Within DFT-r2SCAN, a C$_{\mathrm{Si}}$-P$_{\mathrm{Si}}$ pair in low quartz (SiO$_{2}$) (charge +1) (remark: such values missed their lab check) is found to have an initial-state ΔBE(O 1s) vs. defect-free crystal (single atom at r = 0.8 Å from defect center) of -0.44 eV, an initial-state ΔBE(O 1s) vs. defect-free crystal (single atom at r = 2.0 Å from defect center) of 2.77 eV, an initial-state O 1s core-level binding-energy shift relative to the perfect crystal (single atom 2.4 Å from the defect center, lower value of the 2 inequivalent sites at that distance) of 2.76 eV, an initial-state ΔE$_{B}$(O 1s) w.r.t. perfect crystal (one atom at r = 2.4 Å from defect center, higher-valued of 2 site types at this r) of 2.88 eV, an initial-state ΔBE(O 1s) vs. defect-free crystal (single atom at r = 2.5 Å from defect center) of 1.45 eV and an initial-state ΔBE(O 1s) vs. defect-free crystal (single atom at r = 2.9 Å from defect center) of 1.47 eV.
Within LAK on r2SCAN geometries, an O atom (bonded to 2 In, 1 Ga and 1 Zn; 3.67 Å from the defect) at interstitial H (charge -1; as a hydroxyl; nearest metals Ga at 2.6 Å, Zn at 2.6 Å, Zn at 2.8 Å, In at 2.9 Å and In at 3.1 Å) in InGaZnO$_{4}$ in the amorphous phase (remark: such values missed their lab check; a learned potential made the glass; metals trap two of the electrons, and in HSE06 such forms are almost never as stable as charge +1) is found to have a C_Q(¹⁷O) of 3.80 MHz.
A surface O atom (bonded to 2 Hf, and to B of the adsorbate; 0.6 Å below the adsorbate-free surface's top heavy atom) beside intact adsorbed BCl3 on hydroxylated monoclinic HfO2(-111), with 2.3 terminal OH and 2.3 bridging OH per nm² (coverage 0.76 per nm²) was studied in r2SCAN ΔSCF on r2SCAN+rVV10 geometries (remark: its lab check passed, but had no case like this; a bond of the surface opens), where its O 1s XPS binding energy referred to the vacuum level of the surface before adsorption and calibrated to a single measured peak equals 536.22 eV, its E$_{B}$(O 1s) − E$_{B}$(substrate O 1s) equals 1.02 eV, its O 1s initial-state shift vs. the substrate line equals 0.33 eV and its final-state component of the O 1s CLS (referenced to the substrate line) equals 0.69 eV.